crystal	space group	case	functional	calculated VBM–CBM gap [eV]	measured
SrZrO2S	P4mm	-	HSE06	4.20	-
MgPbS2	P63mc	-	r2SCAN0	3.12	-
LiO8	Cm	-	MN15-L	0.00	-
chalcopyrite CuTlSe2	-	-	r2SCAN+SOC	0.00	-
KNbO3	Amm2	-1.6% biaxial strain in the (010) plane	DD-r2SCANH	4.13	-
ordered ZnGa1.5Al0.5O4	R-3m	+3% isotropic strain within the (0001) plane	DD-RSH-CAM	5.93	-
Sr2Mg3O5	Immm	+0.8% axial strain in the [001] direction	HISS	4.21	-
SiGa	Amm2	-	PBEsol	0.00	-
HfTaMo4	Cmmm	same cell size and shape as TiTaMo4	r²SCAN	0.00	-
ZrIn2Si	I4/mmm	-	HSE06	0.00	-
TiS3	P21/m	-	HSE06+D3	1.05	band gap = 1.3 eV
AgAl2Se3I	Cm	-	r²SCAN	1.92	-
ScZnIn2	P4/mmm	-	optB86b-vdW	0.00	-
CaYPd4Al2	P-6m2	-	r²SCAN	0.00	-
RbSbTe2	R3m	same cell size and shape as KSbTe2	HSE06	1.05	-
Ni5Ge	Cmmm	-	PBEsol+DMFT	0.00	-